According to r²SCAN+rVV10, HfZrP2Cl2 (Pm) (remark: doubtful) has a hole effective mass mh* harmonically averaged over directions of 1.373 m₀.